1. Sr₂Mg₂SiGe (Pmc2₁, #26): r2SCAN mean distance from Ge to its 9 nearest neighbours 3.110 Å
2. Ti₂HfSb (P4/mmm, #123): MACE-MPA-0 (machine-learned potential) lowest optical phonon at the zone centre (negative if imaginary) 97.17 cm⁻¹
3. VMoSi₂ (Pmm2, #25): r2SCAN density of states within about 0.2 eV of the Fermi level 0.552 states/eV per atom, mean Fermi velocity 3.891 10⁵ m/s, Drude plasma energy (mean over directions) 4.470 eV, resistivity times mean free path, ρλ (mean over directions) 11.32 10⁻¹⁶ Ω m²
4. HfNiCuSi₂ (I4̄m2, #119): SevenNet-0 (machine-learned potential) volume 13.9 Å³/atom
5. MgO (Fm-3m), +1.5% shear strain between [001] and [110]: r2SCAN lowest optical phonon at the zone centre (negative if imaginary) 398.1 cm⁻¹, mean electronic relative permittivity 2.998, long-wavelength refractive index (mean over directions) 1.732 [expt.: unstrained MgO (Fm-3m): refractive index 1.74 (at 589 nm); unstrained MgO (NaCl type, Fm-3m): electronic permittivity 3]
6. Sb₂Sc₂SeS₃Te₂ (Cm, #8): rVV10 (remark: doubtful) hole mass (harmonic mean over directions) 0.400 m_e
7. Au₂MgZn (P4/mmm, #123): MACE-MPA-0 (machine-learned potential) shear modulus (Hill average) 21.95 GPa, Young's modulus (Hill average) 61.06 GPa, elastic constant C11 103.0 GPa, elastic constant C12 88.49 GPa, elastic constant C13 88.02 GPa, elastic constant C33 104.0 GPa
8. Ba₂CaH₆ (Fm3̄m, #225): HSE06 elastic constant C44 10.86 GPa, Poisson's ratio (Hill average) 0.246, longitudinal speed of sound in a polycrystal 3.655 km/s, transverse speed of sound in a polycrystal 2.122 km/s, elastic Debye temperature 272.4 K
9. Ba2AgO4 (I4/mmm): r2SCAN volume 16.1 Å³/atom
10. Cd2Hg2SSeTe2 (Cmm2): Stillinger-Weber (force field) volume 29.9 Å³/atom
11. HfSTe (P3̄m1, #164): LDA calculated band gap 0.00 eV
12. RhIn₂ (I4/mcm, #140): HSE06 (remark: doubtful: it includes the strain energy of another functional's geometry) formation energy -0.50 eV/atom
13. AgAl₇ (P4/mmm, #123): PBEsol bulk modulus 87 GPa
14. Hf₄Zr₂TiCrN₄ (Imm2, #44): HISS calculated band gap 0.00 eV
15. Sc₂MoC₂ (C2/c, #15): optB86b-vdW density of states within about 0.2 eV of the Fermi level 0.547 states/eV per atom
16. Ga₂In₃N₅ (R3m, #160): PBEsol formation energy -0.15 eV/atom